{"formula": "trigonal WVSe₃Te", "sg": "P3m1", "case": "in the unit cell of WMoSe₃Te", "xc": "rVV10", "N(E) within ~0.4 eV of EF [states/eV per atom]": 0.338, "spin polarization P close to the Fermi level [%]": -21.96, "maximum spin magnetic moment on a single atom [μB]": 0.937}
{"formula": "trigonal BaAlSb₂O₈", "sg": "P-3m1", "xc": "r2SCAN+D4", "N(E) within ~0.4 eV of EF [states/eV per atom]": 0.780}
{"formula": "RuPt", "sg": "P4/mmm", "xc": "r2SCAN+rVV10", "N(E) within ~0.4 eV of EF [states/eV per atom]": 1.280}
{"formula": "orthorhombic Nb₁₁Os", "sg": "Immm", "xc": "HISS", "N(E) within ~0.4 eV of EF [states/eV per atom]": 0.859}
{"formula": "cubic Al₃Co₄Si₄", "sg": "I-43m", "xc": "MS2", "N(E) within ~0.4 eV of EF [states/eV per atom]": 0.377}
{"formula": "In3TiAl2Sb6", "sg": "Pmm2", "xc": "PBEsol+SOC", "N(E) within ~0.4 eV of EF [states/eV per atom]": 0.332, "maximum spin magnetic moment on a single atom [μB]": 0.768, "maximum magnitude of the site-projected orbital moment [μB]": 0.035}
{"formula": "hexagonal Ti₃SnN₂", "sg": "P6₃/mmc", "xc": "optB88-vdW", "N(E) within ~0.4 eV of EF [states/eV per atom]": 0.568}
{"formula": "monoclinic Au₆Sb₃Te₂Se", "sg": "Cm", "xc": "LDA", "N(E) within ~0.4 eV of EF [states/eV per atom]": 0.421}